Computed values

Q: What does r2SCAN+U give for a (001)-oriented surface of NdScO3 (neodymium scandate) in No. 62?
A: The specific surface energy is 1.5 J/m².

Task: estimate the r2SCAN meta-GGA result for a V2Cu3Sb4(21-30) slab in No. 194.
Answer: specific surface energy 0.9 J/m²

Q: What does r2SCAN+rVV10 give for the (110) surface of PbSnTe2 in P4/mmm?
A: The specific surface energy is 0.3 J/m².

Task: estimate the r2SCAN meta-GGA result for a CoAl2F9(10-10) slab in No. 164 (remark: may be polar).
Answer: specific surface energy 1.3 J/m²

Q: What does r2SCAN meta-GGA give for a Ba4Bi2O9(10-12) slab in No. 194 (remark: perhaps lowered by a distortion)?
A: The specific surface energy is 0.7 J/m².

Q: What does r2SCAN+U give for an Y3MoO6(0001) slab in No. 148 (remark: may be polar)?
A: The specific surface energy is 1.4 J/m².

Q: What does r2SCAN+rVV10 give for a CuCd2InSe4(102) slab in No. 121?
A: The specific surface energy is 0.5 J/m².

Task: estimate the r2SCAN meta-GGA result for the (10-11) surface of TbMg2 in P63/mmc.
Answer: specific surface energy 1.0 J/m²

Q: What does r2SCAN meta-GGA give for a Fe4CoAl(01-11) slab in No. 156?
A: The specific surface energy is 2.5 J/m².

Q: What does GGA-PBEsol give for a Ti2NbSi(100) slab in No. 86?
A: The specific surface energy is 2.3 J/m².

Q: What does r2SCAN meta-GGA give for an ordered AlAs0.75P0.25(311) slab in No. 215?
A: The specific surface energy is 1.2 J/m².

Q: What does r2SCAN meta-GGA give for a layered hexagonal MgMoN2(10-13) slab?
A: The specific surface energy is 2.8 J/m².

Task: estimate the r2SCAN meta-GGA result for a K2NiH5(101) slab in No. 123 (no spin).
Answer: specific surface energy 0.2 J/m²

Task: estimate the r2SCAN meta-GGA result for a Fe13Rh3(110) slab in No. 123.
Answer: specific surface energy 2.4 J/m²

Task: estimate the r2SCAN meta-GGA result for a Fe6Si2B(11-20) slab in No. 189.
Answer: specific surface energy 2.4 J/m²

Task: estimate the r2SCAN meta-GGA result for a NaSr2AlP3(110) slab in No. 12 (remark: may be polar).
Answer: specific surface energy 0.7 J/m²

Task: estimate the r2SCAN meta-GGA result for a Ti3GeO8(111) slab in No. 21.
Answer: specific surface energy 0.8 J/m²

Task: estimate the r2SCAN meta-GGA result for a NaIrS2(10-17) slab in No. 166.
Answer: specific surface energy 0.7 J/m²

Task: estimate the r2SCAN meta-GGA result for a Sr3Ga2O6(10-11) slab in No. 148 (remark: perhaps lowered by a distortion).
Answer: specific surface energy 1.0 J/m²

Q: What does r2SCAN meta-GGA give for a NbMnSi(11-21) slab in No. 189?
A: The specific surface energy is 2.2 J/m².

Task: estimate the r2SCAN meta-GGA result for the (100) surface of HgFe2O4 in Fd-3m.
Answer: specific surface energy 0.7 J/m²

Task: estimate the r2SCAN+rVV10 result for the (103) surface of defect chalcopyrite CdIn2Te4 in I-4.
Answer: specific surface energy 0.5 J/m²

Task: estimate the r2SCAN meta-GGA result for a Sc4Rh7Ge6(110) slab in No. 229.
Answer: specific surface energy 1.8 J/m²

Task: estimate the r2SCAN+rVV10 result for a TlYSe2(0001) slab in No. 166 (remark: may be polar).
Answer: specific surface energy 0.8 J/m²